Task: estimate the r²SCAN+rVV10 result for GeH4 adsorbed on bare α-quartz SiO2(0001), closed by siloxane bridges (coverage 0.70 per nm², intact) (remark: not checked against measurements).
Answer: adsorption energy (negative if bound) -0.17 eV

Task: estimate the rev-vdW-DF2//r²SCAN+rVV10 result for ZnCl2 on am-InGaZnO4 with a surface OH concentration of 6.9×10¹⁴ cm⁻² (coverage 0.86 × 10¹⁴ cm⁻², molecular state) (remark: not checked against measurements; one small patch, and a learned potential made the glass; the surface is metastable, as it has a lower form; a bond of the surface opens).
Answer: adsorption energy (negative if bound) -1.78 eV

Q: What does rev-vdW-DF2 give for CH3CH2CH3 adsorbed on Al-terminated Al3Ta(110) (remark: this method missed its lab check)?
A: The adsorption energy (negative if bound) is -0.29 eV and the formation energy (against CH4(g) and H2(g)) is 1.04 eV.

Task: estimate the rev-vdW-DF2 result for CH3Br adsorbed on Mo(111) (remark: this method missed its lab check).
Answer: adsorption energy (negative if bound) -0.74 eV and formation energy (against CH4(g), HBr(g) and H2(g)) 0.02 eV

Task: estimate the RPBE-D3//r²SCAN+rVV10 result for HBr adsorbed on bare bixbyite-structured Y2O3(111) (coverage 0.52 × 10¹⁴ cm⁻², molecular state) (remark: not checked against measurements; at best metastable, as a reacted form is lower in r2SCAN+rVV10).
Answer: adsorption energy (negative if bound) -0.38 eV

Task: estimate the HSE06-D3//r²SCAN+rVV10 result for AlMe2Cl adsorbed on fluorinated β-Ga2O3(010), with 2.9 terminal F and 8.7 bridging F per nm² (coverage 0.73 per nm², intact) (remark: not checked against measurements; counts from the monomer, though the vapour can be largely dimers; the surface is metastable, as it has a lower form; at best metastable, as a reacted form is lower in r2SCAN+rVV10).
Answer: adsorption energy (negative if bound) -2.30 eV

Q: What does ωB97M-V//r²SCAN+rVV10 give for PH3 on a Si(100)-(2×1) slab whose dimers each hold one OH and one H, with all OH on the same side of the row (coverage 0.85 × 10¹⁴ cm⁻², molecular state) (remark: not checked against measurements)?
A: The adsorption energy (negative if bound) is -0.31 eV.

Task: estimate the rev-vdW-DF2//r²SCAN+rVV10 result for SiMe2(NMe2)2 adsorbed on amorphous Al2O3 with 7.2 OH per nm² (coverage 0.90 × 10¹⁴ cm⁻², molecular state) (remark: not checked against measurements; one small patch, and a learned potential made the glass; the surface is metastable, as it has a lower form).
Answer: adsorption energy (negative if bound) -1.26 eV

Q: What does RPBE//rev-vdW-DF2 give for C2H4 adsorbed on Al/Rh-terminated RhAl(110) (remark: the same calculation in rev-vdW-DF2 missed its lab check)?
A: The adsorption energy (negative if bound) is -0.45 eV and the formation energy (against CH4(g) and H2(g)) is 1.97 eV.

Task: estimate the vdW-DF2 result for SiHCl3 on TiN(111) covered by a full layer of O at the positions the next N atoms would take (coverage 1.08 × 10¹⁴ cm⁻², molecular state) (remark: not checked against measurements; an idealized termination).
Answer: adsorption energy (negative if bound) -0.39 eV

Task: estimate the rev-vdW-DF2//r²SCAN+rVV10 result for HCl adsorbed on single-layer MoSe2 without a substrate (coverage 0.66 × 10¹⁴ cm⁻², molecular state) (remark: not checked against measurements).
Answer: adsorption energy (negative if bound) -0.16 eV

Q: What does RPBE-D3//r²SCAN+rVV10 give for trimethyl(pyrrolidino)silane adsorbed on bare α-MoO3(010) (coverage 0.77 per nm², intact) (remark: not checked against measurements; the gap nearly closes, so it's sensitive to the cell and method; at best metastable, as a reacted form is lower in r2SCAN+rVV10)?
A: The adsorption energy (negative if bound) is -0.87 eV.

Task: estimate the RPBE//rev-vdW-DF2 result for AlH3(N(CH3)3) adsorbed on Al/Ni-terminated NiAl(110) precovered with 3.7 (Cp) per nm² (in-plane cell area 1.64 nm²) (remark: the same calculation in rev-vdW-DF2 missed its lab check on clean surfaces).
Answer: adsorption energy (negative if bound) 0.54 eV

Task: estimate the rev-vdW-DF2 result for CO adsorbed on the Ru(10-15) surface with 8.9 preadsorbed CO per nm² (in-plane cell area 1.35 nm²) (remark: this method missed its lab check on clean surfaces; the layer rearranges into a higher form than its reference, and a lower one may exist; the search may have missed a lower arrangement of the layer).
Answer: adsorption energy (negative if bound) -1.76 eV and change in adsorption energy from the clean surface (positive if weaker) 0.41 eV

Q: What does HSE06-D3//r²SCAN+rVV10 give for ClF3 adsorbed on fluorinated wurtzite ZnO(10-10), with 11.9 F per nm² (coverage 0.75 per nm², intact) (remark: not checked against measurements; the surface is metastable, as it has a lower form; at best metastable, as a reacted form is lower in r2SCAN+rVV10)?
A: The adsorption energy (negative if bound) is -0.50 eV.

Q: What does RPBE-D3//r²SCAN+rVV10 give for MoO2Cl2 adsorbed on Si0.5Ge0.5(100)-(2×1), with one Cl on each dimer atom (coverage 0.82 per nm², intact) (remark: not checked against measurements; one random arrangement of the alloy; at best metastable, as a reacted form is lower in r2SCAN+rVV10)?
A: The adsorption energy (negative if bound) is -0.31 eV.

Q: What does rev-vdW-DF2//r²SCAN+rVV10 give for SiMe2(NMe2)2 adsorbed on amorphous Si3N4 with 4.3 NH2 and 4.3 NH per nm² (coverage 0.86 × 10¹⁴ cm⁻², molecular state) (remark: not checked against measurements; one small patch, and a learned potential made the glass; the surface is metastable, as it has a lower form)?
A: The adsorption energy (negative if bound) is -0.66 eV.

Q: What does rev-vdW-DF2 give for AlH2Cl adsorbate on Al-terminated γ-TiAl (110) (remark: this method missed its lab check; a bond is so stretched that an adsorbate may be little more than its pieces)?
A: The adsorption energy (negative if bound) is -2.11 eV and the formation energy (against Al(s), HCl(g) and H2(g)) is -2.29 eV.

Q: What does optB88-vdW//rev-vdW-DF2 give for CH3Br on Si-terminated tetragonal MoSi2(112) (remark: the same calculation in rev-vdW-DF2 missed its lab check)?
A: The adsorption energy (negative if bound) is -0.47 eV and the formation energy (against CH4(g), HBr(g) and H2(g)) is 0.26 eV.

Task: estimate the ωB97M-V//r²SCAN+rVV10 result for atomic O adsorbed on hydroxylated MgO(111), with 13.1 bridging OH per nm² (coverage 1.09 per nm²) (remark: not checked against measurements; at best metastable, as a reacted form is lower in r2SCAN+rVV10).
Answer: adsorption energy (negative if bound) -0.83 eV and adsorption energy (against half a free O2 molecule) 1.84 eV

Task: estimate the RPA@PBEsol//r²SCAN+rVV10 result for AlMe2Cl adsorbed on bare Cu(111) (coverage 1.14 per nm², intact) (remark: not checked against measurements; counts from the monomer, though the vapour can be largely dimers).
Answer: adsorption energy (negative if bound) -0.76 eV

Q: What does RPBE-D3//r²SCAN+rVV10 give for SiF4 bound to hydroxylated monoclinic HfO2(-111), areal OH densities: terminal 2.3/nm², bridging 2.3/nm² (coverage 0.76 × 10¹⁴ cm⁻², molecular state) (remark: not checked against measurements)?
A: The adsorption energy (negative if bound) is -1.26 eV.

Task: estimate the RPBE-D3//r²SCAN+rVV10 result for EtCOOH adsorbed on a free monolayer of MoS2 (coverage 0.72 × 10¹⁴ cm⁻², molecular state) (remark: not checked against measurements).
Answer: adsorption energy (negative if bound) -0.39 eV

Q: What does optB88-vdW//rev-vdW-DF2 give for CH3CH(CH3)OH adsorbed on W(110) (remark: the same calculation in rev-vdW-DF2 missed its lab check)?
A: The adsorption energy (negative if bound) is -1.09 eV and the formation energy (against CH4(g), H2O(g) and H2(g)) is 1.03 eV.